Relaxed structures from a DFT study of N2 adsorbed on Mo(110) precovered with 2.9 (CH3)3CN per nm²

They can include metastable forms and reference structures, such as a clean host or a free molecule. Learned potentials proposed many of the starting structures, and made any amorphous part.

A slab (C20H45Mo100N7), relaxed in rev-vdW-DF2 with the first 50 atoms held:
172
Lattice="13.6343 0 0 -4.5448 12.8545 0 0 0 25" pbc="T T F"
Mo 0 0 6
Mo 2.727 0 6
Mo 5.454 0 6
Mo 8.181 0 6
Mo 10.907 0 6
Mo -0.909 2.571 6
Mo 1.818 2.571 6
Mo 4.545 2.571 6
Mo 7.272 2.571 6
Mo 9.998 2.571 6
Mo -1.818 5.142 6
Mo 0.909 5.142 6
Mo 3.636 5.142 6
Mo 6.363 5.142 6
Mo 9.089 5.142 6
Mo -2.727 7.713 6
Mo 0 7.713 6
Mo 2.727 7.713 6
Mo 5.454 7.713 6
Mo 8.181 7.713 6
Mo -3.636 10.284 6
Mo -0.909 10.284 6
Mo 1.818 10.284 6
Mo 4.545 10.284 6
Mo 7.272 10.284 6
Mo 0.909 1.286 8.226
Mo 3.636 1.286 8.226
Mo 6.363 1.286 8.226
Mo 9.089 1.286 8.226
Mo 11.816 1.286 8.226
Mo 0 3.856 8.226
Mo 2.727 3.856 8.226
Mo 5.454 3.856 8.226
Mo 8.181 3.856 8.226
Mo 10.907 3.856 8.226
Mo -0.909 6.427 8.226
Mo 1.818 6.427 8.226
Mo 4.545 6.427 8.226
Mo 7.272 6.427 8.226
Mo 9.999 6.427 8.226
Mo -1.818 8.998 8.226
Mo 0.909 8.998 8.226
Mo 3.636 8.998 8.226
Mo 6.363 8.998 8.226
Mo 9.089 8.998 8.226
Mo -2.727 11.569 8.226
Mo 0 11.569 8.226
Mo 2.727 11.569 8.226
Mo 5.454 11.569 8.226
Mo 8.181 11.569 8.226
Mo 0.001 0.033 10.428
Mo 7.27 2.583 10.443
Mo 0.908 5.121 10.373
Mo 9.064 5.143 10.44
Mo 2.738 7.707 10.449
Mo -0.889 10.27 10.405
Mo 4.569 10.303 10.436
Mo 6.372 12.838 10.44
Mo 5.453 0.006 10.476
Mo 8.18 0.013 10.467
Mo 1.819 2.584 10.454
Mo 4.54 2.56 10.456
Mo 10.012 2.559 10.451
Mo 12.717 2.568 10.457
Mo 3.63 5.128 10.486
Mo 11.809 5.14 10.477
Mo 6.346 5.153 10.489
Mo 0 7.706 10.481
Mo 5.43 7.707 10.455
Mo 8.176 7.739 10.492
Mo 10.891 7.709 10.466
Mo -3.629 10.28 10.504
Mo 1.827 10.273 10.483
Mo 7.284 10.281 10.465
Mo -1.817 12.844 10.46
Mo 0.975 1.249 12.583
Mo 3.615 1.319 12.63
Mo 9.062 1.285 12.575
Mo 8.233 3.804 12.591
Mo 10.872 3.84 12.628
Mo 0.008 3.855 12.626
Mo 2.742 3.856 12.594
Mo 1.765 6.34 12.606
Mo -0.845 6.387 12.616
Mo 9.987 6.378 12.615
Mo 0.983 8.999 12.632
Mo -1.75 9.069 12.614
Mo 0.003 11.527 12.626
Mo 2.805 11.518 12.609
Mo -2.73 11.599 12.562
Mo 5.422 11.618 12.601
Mo 8.177 11.646 12.63
Mo 6.338 1.257 12.666
Mo 11.846 1.284 12.658
Mo 5.474 3.89 12.673
Mo 7.192 6.412 12.651
Mo 4.434 6.518 12.677
Mo 6.324 8.988 12.663
Mo 3.675 9.067 12.665
Mo 9.036 9.021 12.762
N 4.915 0.287 13.931
N 12.311 2.91 13.938
N 6.96 4.735 13.945
N 2.68 7.682 13.901
N 10.44 8.128 13.926
N 7.614 10.091 13.939
N -2.165 7.304 13.953
H 6.152 11.991 15.134
H 1.115 9.413 15.193
H 9.253 5.273 15.349
H 0.268 7.83 15.321
H -0.434 10.912 15.339
H 8.76 12.154 15.322
C 4.809 0.14 15.416
H 0.464 1.469 15.351
C 12.457 2.908 15.425
H 0.995 3.172 15.446
C 7.153 4.736 15.426
H 8.15 6.666 15.361
C 2.456 7.711 15.392
C 7.545 10.336 15.418
H -1.739 12.127 15.4
H 8.457 2.999 15.469
H -0.698 5.035 15.525
H 1.55 5.737 15.479
H 5.377 10.42 15.477
H 1.986 11.675 15.547
H 6.737 2.608 15.602
H 9.688 10.666 15.649
H 6.941 0.539 15.739
H 11.627 0.919 15.687
H 3.236 1.618 15.668
H 10.414 2.219 15.739
H 4.864 2.311 15.712
H 11.207 4.673 15.711
H 3.307 5.728 15.733
H 5.601 6.219 15.708
C 1.127 8.418 15.681
H 3.549 9.55 15.718
C 6.231 11.06 15.728
C 0.239 2.454 15.805
C 8.316 5.665 15.778
H 4.564 8.089 15.8
H 6.801 8.334 15.81
C -0.732 11.879 15.776
C 7.502 3.328 15.911
H 5.037 4.536 15.865
C 2.386 6.285 15.945
C 8.742 11.19 15.859
C 4.267 1.444 16.019
C 11.436 1.943 16.037
C -1.415 4.324 15.965
H 8.565 8.527 16.037
C 1.643 12.63 15.984
C 5.867 5.222 16.093
C 3.58 8.503 16.06
C 7.588 9.011 16.175
H 1 8.589 16.763
H 6.165 11.336 16.793
H 0.339 2.354 16.899
H 8.438 5.753 16.87
H 8.686 11.398 16.94
H -0.79 11.759 16.87
H 7.593 3.306 17.009
H 2.225 6.306 17.035
H 4.258 1.387 17.119
H 11.501 1.953 17.136
H -1.304 4.342 17.061
H 1.601 12.513 17.079
H 5.981 5.286 17.187
H 3.468 8.491 17.156
H 7.433 9.18 17.252

A slab (C20H45Mo100N7), relaxed in rev-vdW-DF2 with the first 50 atoms held:
172
Lattice="13.6343 0 0 -4.5448 12.8545 0 0 0 25" pbc="T T F"
Mo 0 0 6
Mo 2.727 0 6
Mo 5.454 0 6
Mo 8.181 0 6
Mo 10.907 0 6
Mo -0.909 2.571 6
Mo 1.818 2.571 6
Mo 4.545 2.571 6
Mo 7.272 2.571 6
Mo 9.998 2.571 6
Mo -1.818 5.142 6
Mo 0.909 5.142 6
Mo 3.636 5.142 6
Mo 6.363 5.142 6
Mo 9.089 5.142 6
Mo -2.727 7.713 6
Mo 0 7.713 6
Mo 2.727 7.713 6
Mo 5.454 7.713 6
Mo 8.181 7.713 6
Mo -3.636 10.284 6
Mo -0.909 10.284 6
Mo 1.818 10.284 6
Mo 4.545 10.284 6
Mo 7.272 10.284 6
Mo 0.909 1.286 8.226
Mo 3.636 1.286 8.226
Mo 6.363 1.286 8.226
Mo 9.089 1.286 8.226
Mo 11.816 1.286 8.226
Mo 0 3.856 8.226
Mo 2.727 3.856 8.226
Mo 5.454 3.856 8.226
Mo 8.181 3.856 8.226
Mo 10.907 3.856 8.226
Mo -0.909 6.427 8.226
Mo 1.818 6.427 8.226
Mo 4.545 6.427 8.226
Mo 7.272 6.427 8.226
Mo 9.999 6.427 8.226
Mo -1.818 8.998 8.226
Mo 0.909 8.998 8.226
Mo 3.636 8.998 8.226
Mo 6.363 8.998 8.226
Mo 9.089 8.998 8.226
Mo -2.727 11.569 8.226
Mo 0 11.569 8.226
Mo 2.727 11.569 8.226
Mo 5.454 11.569 8.226
Mo 8.181 11.569 8.226
Mo 0.001 0.032 10.428
Mo 7.274 2.575 10.445
Mo 10.017 2.553 10.449
Mo 0.923 5.135 10.39
Mo 9.072 5.137 10.435
Mo 5.437 7.707 10.441
Mo -0.901 10.28 10.4
Mo 4.57 10.282 10.44
Mo 6.371 12.827 10.44
Mo 5.449 0.009 10.475
Mo 8.184 0.006 10.468
Mo 1.813 2.59 10.453
Mo 4.541 2.562 10.457
Mo 12.72 2.571 10.457
Mo -1.818 5.14 10.481
Mo 3.63 5.123 10.48
Mo 6.358 5.142 10.479
Mo -0.001 7.711 10.483
Mo 2.731 7.711 10.467
Mo 8.18 7.737 10.489
Mo 10.89 7.71 10.467
Mo -3.634 10.282 10.503
Mo 1.823 10.28 10.476
Mo 7.284 10.28 10.464
Mo -1.822 12.852 10.46
Mo 0.968 1.259 12.587
Mo 3.597 1.334 12.625
Mo 9.071 1.266 12.569
Mo 11.839 1.27 12.648
Mo 8.249 3.793 12.58
Mo 10.888 3.83 12.626
Mo 0.024 3.865 12.639
Mo 2.734 3.878 12.601
Mo -0.839 6.382 12.615
Mo 1.803 6.409 12.65
Mo 4.531 6.437 12.593
Mo 7.216 6.386 12.65
Mo 9.988 6.379 12.614
Mo -1.761 9.076 12.624
Mo 0.914 9.051 12.636
Mo 2.807 11.506 12.581
Mo -2.737 11.606 12.567
Mo -0.005 11.554 12.64
Mo 5.426 11.58 12.607
Mo 8.173 11.636 12.633
Mo 6.337 1.253 12.673
Mo 5.501 3.869 12.692
Mo 3.633 8.996 12.682
Mo 6.302 8.959 12.659
Mo 9.021 9.024 12.762
N 4.889 0.334 13.937
N 12.324 2.88 13.932
N -2.163 7.311 13.942
N 10.422 8.113 13.929
N 7.556 10.092 13.933
N 7.005 4.726 13.966
N 2.248 8.01 13.951
H 9.384 5.185 15.223
H 5.96 11.858 15.152
H 0.479 1.406 15.299
C 4.782 0.239 15.425
C 12.454 2.824 15.421
H 8.47 2.887 15.354
C 7.279 4.707 15.437
H 3.602 6.228 15.418
H 8.332 6.61 15.364
C 2.245 7.907 15.443
C 7.466 10.291 15.418
H -0.449 11.006 15.392
H -1.76 12.213 15.438
H 8.613 12.154 15.362
H 0.986 3.111 15.476
H 1.105 6.057 15.492
H 5.293 10.238 15.52
H 11.604 0.827 15.575
H 3.196 1.714 15.634
H 4.82 2.419 15.641
H -0.743 4.952 15.579
H 0.095 7.525 15.587
H 4.405 7.819 15.575
H 1.996 11.838 15.56
H 10.409 2.136 15.723
H 6.748 2.623 15.68
C 8.495 5.589 15.733
H 6.808 8.25 15.747
H 1.232 9.797 15.745
H 3.009 9.922 15.71
H 9.589 10.699 15.684
C 6.114 10.934 15.748
H 6.895 0.703 15.759
C 0.237 2.368 15.795
H 11.176 4.548 15.79
C -0.749 11.979 15.815
C 7.594 3.284 15.893
H 5.873 6.275 15.911
C 1.046 7.075 15.912
C 3.532 7.223 15.888
C 8.622 11.185 15.889
C 4.231 1.558 15.983
C 11.432 1.832 15.987
C -1.435 4.215 16.01
H 5.169 4.64 15.958
H 8.562 8.508 15.986
C 1.622 12.772 15.999
C 7.565 8.947 16.136
C 2.164 9.304 16.052
C 6.065 5.234 16.195
H 8.699 5.632 16.816
H 6.055 11.216 16.812
H 0.329 2.218 16.883
H -0.8 11.881 16.912
H 7.8 3.259 16.975
H 1.042 6.995 17.011
H 3.565 7.093 16.982
H 8.545 11.377 16.971
H 4.229 1.54 17.085
H 11.512 1.777 17.085
H -1.303 4.201 17.103
H 1.58 12.652 17.094
H 7.401 9.075 17.218
H 2.187 9.251 17.153
H 6.236 5.195 17.283

A slab (C20H45Mo100N7), relaxed in rev-vdW-DF2 with the first 50 atoms held:
172
Lattice="13.6343 0 0 -4.5448 12.8545 0 0 0 25" pbc="T T F"
Mo 0 0 6
Mo 2.727 0 6
Mo 5.454 0 6
Mo 8.181 0 6
Mo 10.907 0 6
Mo -0.909 2.571 6
Mo 1.818 2.571 6
Mo 4.545 2.571 6
Mo 7.272 2.571 6
Mo 9.998 2.571 6
Mo -1.818 5.142 6
Mo 0.909 5.142 6
Mo 3.636 5.142 6
Mo 6.363 5.142 6
Mo 9.089 5.142 6
Mo -2.727 7.713 6
Mo 0 7.713 6
Mo 2.727 7.713 6
Mo 5.454 7.713 6
Mo 8.181 7.713 6
Mo -3.636 10.284 6
Mo -0.909 10.284 6
Mo 1.818 10.284 6
Mo 4.545 10.284 6
Mo 7.272 10.284 6
Mo 0.909 1.286 8.226
Mo 3.636 1.286 8.226
Mo 6.363 1.286 8.226
Mo 9.089 1.286 8.226
Mo 11.816 1.286 8.226
Mo 0 3.856 8.226
Mo 2.727 3.856 8.226
Mo 5.454 3.856 8.226
Mo 8.181 3.856 8.226
Mo 10.907 3.856 8.226
Mo -0.909 6.427 8.226
Mo 1.818 6.427 8.226
Mo 4.545 6.427 8.226
Mo 7.272 6.427 8.226
Mo 9.999 6.427 8.226
Mo -1.818 8.998 8.226
Mo 0.909 8.998 8.226
Mo 3.636 8.998 8.226
Mo 6.363 8.998 8.226
Mo 9.089 8.998 8.226
Mo -2.727 11.569 8.226
Mo 0 11.569 8.226
Mo 2.727 11.569 8.226
Mo 5.454 11.569 8.226
Mo 8.181 11.569 8.226
Mo 13.618 0.01 10.422
Mo 4.519 2.562 10.423
Mo 10.016 2.558 10.412
Mo -2.703 7.706 10.445
Mo 8.182 7.74 10.423
Mo -0.902 10.279 10.443
Mo 0.922 12.836 10.445
Mo 2.708 0.002 10.46
Mo 10.917 0.013 10.481
Mo 1.812 2.579 10.475
Mo 7.276 2.572 10.478
Mo 12.716 2.558 10.482
Mo -1.808 5.138 10.475
Mo 0.909 5.135 10.45
Mo 9.092 5.14 10.48
Mo 3.626 5.154 10.46
Mo 6.349 5.152 10.456
Mo 0.031 7.706 10.455
Mo 2.724 7.717 10.474
Mo 5.438 7.716 10.459
Mo 1.834 10.26 10.458
Mo 4.55 10.288 10.452
Mo 7.263 10.285 10.472
Mo 9.991 10.301 10.46
Mo 3.642 12.848 10.476
Mo 3.68 1.254 12.598
Mo 6.307 1.291 12.602
Mo 11.818 1.283 12.626
Mo 5.422 3.799 12.601
Mo 8.256 3.804 12.626
Mo 0.002 3.856 12.594
Mo 4.571 6.414 12.607
Mo 7.322 6.474 12.602
Mo 9.981 6.474 12.606
Mo -1.803 8.999 12.565
Mo 0.879 9.028 12.637
Mo 9.133 8.964 12.596
Mo 6.371 9.058 12.649
Mo -2.718 11.561 12.577
Mo 0.005 11.561 12.568
Mo 5.455 11.567 12.588
Mo 0.898 1.246 12.675
Mo 9.101 1.284 12.682
Mo 2.669 3.824 12.656
Mo 10.914 3.844 12.682
Mo -0.916 6.409 12.663
Mo 1.804 6.423 12.68
Mo 3.641 9.014 12.682
Mo 2.746 11.596 12.673
Mo 8.212 11.585 12.679
N 2.351 2.148 13.944
N 6.924 4.753 13.884
N 7.834 9.905 13.941
N 7.627 0.431 13.962
N 5.841 5.507 13.988
N 11.259 5.521 13.955
N 2.246 8.048 13.951
C 2.419 2.099 15.437
H 6.609 2.506 15.447
C 11.185 5.565 15.449
H 8.131 7.651 15.415
C 2.321 8.027 15.446
C 7.873 9.827 15.433
H 3.291 0.087 15.462
H 5.403 0.252 15.538
C 7.557 0.531 15.455
H 4.575 2.376 15.475
H 8.379 2.54 15.531
H 9.042 5.113 15.531
H 10.077 7.424 15.51
H -1.804 7.652 15.538
H 4.38 8.716 15.54
H 10.052 9.573 15.467
H 1.522 0.132 15.61
H 10.113 3.688 15.62
H 3.653 3.893 15.591
H 1.974 5.876 15.552
H 3.697 6.338 15.571
H 6.448 8.179 15.579
H 0.656 9.428 15.647
H 3.167 10.024 15.562
H 5.862 10.56 15.635
H 1.775 11.593 15.648
H 9.711 0.446 15.715
H 0.272 2.254 15.693
H 1.137 3.816 15.658
H -1.103 3.914 15.729
H -0.289 5.5 15.654
H 0.191 7.711 15.704
H 9.494 11.243 15.677
H 4.349 11.719 15.738
H 7.101 11.843 15.693
C 2.451 0.641 15.91
C 7.486 2.001 15.877
C 3.677 2.838 15.909
C 9.993 4.736 15.938
C 2.693 6.621 15.929
C 11.013 7.014 15.908
C 7.483 8.409 15.88
C 3.39 9.01 15.925
C 9.274 10.196 15.934
C 1.186 2.779 16.016
C -1.176 4.968 16.031
C 0.958 8.432 16.015
C 6.863 10.815 16.008
C 1.765 12.65 15.958
C 4.266 12.764 16.058
H 2.539 0.594 17.008
H 7.433 2.08 16.975
H 3.759 2.804 17.008
H 9.938 4.759 17.039
H 2.693 6.578 17.031
H 10.983 7.072 17.008
H 7.557 8.313 16.975
H 3.437 9.034 17.026
H 9.335 10.081 17.028
H 1.216 2.789 17.118
H -1.177 5.018 17.132
H 0.99 8.46 17.116
H 6.847 10.774 17.109
H 1.707 12.695 17.058
H 4.234 12.791 17.159
